Computed values

Formula  Symmetry  System  Method  Remark  Result
trigonal Bi₂SrO₆  P-31m, no. 162  6 GPa  PBEsol  -  lowest optical phonon frequency at Γ (imaginary shown as negative) 73.57 cm⁻¹; average high-frequency dielectric constant 4.517; static refractive index n(0) averaged over directions 2.125; birefringence Δn (n_e − n_o) -0.293
Mg8SeSTe6  Pm  +2% uniaxial strain along [010]  HSE06  -  lowest optical phonon frequency at Γ (imaginary shown as negative) 44.97 cm⁻¹
Ir5Cd  P4/mmm  on the lattice of Pt5Cd  PET-OMat-S (machine-learned potential)  -  lowest optical phonon frequency at Γ (imaginary shown as negative) 57.25 cm⁻¹
hexagonal Ga₂PdPtZr₂  P-6m2, no. 187  -  PET-OMAD-S (machine-learned potential)  -  lowest optical phonon frequency at Γ (imaginary shown as negative) 53.53 cm⁻¹
tetragonal HgGa₃Ti₄  I4/mmm, no. 139  lattice parameters set to Ti₄Cu₃Hg values  HSE06  -  lowest optical phonon frequency at Γ (imaginary shown as negative) 106.0 cm⁻¹
BaLiSi  P63/mmc  -  PET-OMat-S (machine-learned potential)  doubtful: it relaxed to a cell whose proportions differ from the given one's by over 8%  lowest optical phonon frequency at Γ (imaginary shown as negative) 62.84 cm⁻¹
tetragonal GeNb₂GaSb₂  P-4m2, no. 115  -  r²SCAN  -  lowest optical phonon frequency at Γ (imaginary shown as negative) 108.3 cm⁻¹
Ba2TlSbO6  I4/m  at 8 GPa  PBEsol  -  lowest optical phonon frequency at Γ (imaginary shown as negative) 59.88 cm⁻¹
tetragonal AlGaBeTe₄  I-4, no. 82  biaxially strained by -0.8% in the (001) plane  PBEsol  -  lowest optical phonon frequency at Γ (imaginary shown as negative) 65.45 cm⁻¹
cubic AlCuPdRh  F-43m, no. 216  12 GPa  HSE06  -  lowest optical phonon frequency at Γ (imaginary shown as negative) 204.0 cm⁻¹
monoclinic TeO₂  C2/c, no. 15  -  r2SCAN+D3(BJ)  -  lowest optical phonon frequency at Γ (imaginary shown as negative) 117.0 cm⁻¹
orthorhombic ZrBaSe₃  Cmmm, no. 65  lattice parameters set to BaZrS₃ values  r²SCAN  -  lowest optical phonon frequency at Γ (imaginary shown as negative) -29.42 cm⁻¹
rhombohedral BiRb₂CsF₆  R3, no. 146  biaxially strained by -0.5% in the (0001) plane  r²SCAN  -  lowest optical phonon frequency at Γ (imaginary shown as negative) 62.15 cm⁻¹; average high-frequency dielectric constant 2.177; static refractive index n(0) averaged over directions 1.476; birefringence Δn (n_e − n_o) -0.016
CClN  Pmmn  -  LDA  -  lowest optical phonon frequency at Γ (imaginary shown as negative) 84.20 cm⁻¹
monoclinic CdAgCsO₂  C2/m, no. 12  -  r²SCAN  -  lowest optical phonon frequency at Γ (imaginary shown as negative) 12.46 cm⁻¹
Zn2Sn2As3Sb  C2  -  PBEsol  -  lowest optical phonon frequency at Γ (imaginary shown as negative) 53.75 cm⁻¹
cubic Rh₂TaMg  Fm-3m, no. 225  -  HSE06  -  lowest optical phonon frequency at Γ (imaginary shown as negative) 153.9 cm⁻¹
monoclinic Ta₆C₅  C2/m, no. 12  biaxially strained by -1% in the (001) plane  r²SCAN  -  lowest optical phonon frequency at Γ (imaginary shown as negative) 117.6 cm⁻¹
tetragonal LaLiS₂  I4₁/amd, no. 141  -  PBEsol  -  lowest optical phonon frequency at Γ (imaginary shown as negative) 57.31 cm⁻¹; average high-frequency dielectric constant 6.056; static refractive index n(0) averaged over directions 2.461; birefringence Δn (n_e − n_o) -0.042
hexagonal WSi2  P6222  -  LDA  -  lowest optical phonon frequency at Γ (imaginary shown as negative) 157.5 cm⁻¹
RbCd4P2As  R-3m  -  r²SCAN  -  lowest optical phonon frequency at Γ (imaginary shown as negative) 37.37 cm⁻¹
β-PbO2  P42/mnm  -1.5% uniaxial strain along [100]  SOGGA  doubtful: the cells may differ in a second way, such as a distortion that only some of them made, so their differences needn't come from the stated change  lowest optical phonon frequency at Γ (imaginary shown as negative) 73.89 cm⁻¹
CaNiZnAl2  I4mm  on the lattice of SrNiZnAl2  PET-OMat-S (machine-learned potential)  -  lowest optical phonon frequency at Γ (imaginary shown as negative) 111.4 cm⁻¹
orthorhombic AlGaAu₂O₄  Pmma, no. 51  -  PBEsol  -  lowest optical phonon frequency at Γ (imaginary shown as negative) 55.98 cm⁻¹
TiAs2O6Br2  P-3  -  rVV10  doubtful: the cells may differ in a second way, such as a distortion that only some of them made, so their differences needn't come from the stated change  lowest optical phonon frequency at Γ (imaginary shown as negative) 75.03 cm⁻¹
BaMgPt2O6  Amm2  -  r²SCAN  -  lowest optical phonon frequency at Γ (imaginary shown as negative) 82.06 cm⁻¹; average high-frequency dielectric constant 7.132; static refractive index n(0) averaged over directions 2.671
orthorhombic Zr₂CaTeO₈  Cmmm, no. 65  biaxially strained by -1.5% in the (001) plane  r²SCAN  -  lowest optical phonon frequency at Γ (imaginary shown as negative) 75.09 cm⁻¹
trigonal Nb₂SSe₃  P3m1, no. 156  -  rVV10  -  lowest optical phonon frequency at Γ (imaginary shown as negative) 26.70 cm⁻¹
cubic InCuAuZr  F-43m, no. 216  -  HSE06  -  lowest optical phonon frequency at Γ (imaginary shown as negative) 104.4 cm⁻¹
tetragonal Hg₃Mg₂O₅  I4/mmm, no. 139  -  MACE-MPA-0 (machine-learned potential)  -  lowest optical phonon frequency at Γ (imaginary shown as negative) -61.00 cm⁻¹
tetragonal SnIr₃V₂  P4/mmm, no. 123  -  vdW-DF2  -  lowest optical phonon frequency at Γ (imaginary shown as negative) -36.82 cm⁻¹
KZn2BO3Cl2  R32  +0.75% biaxial strain in the (0001) plane  PBE0  -  lowest optical phonon frequency at Γ (imaginary shown as negative) 47.32 cm⁻¹